DFT results

We ran PBE on Cr6SiS [Pm-3] and found that its V/N is 11.3 Å^3/atom.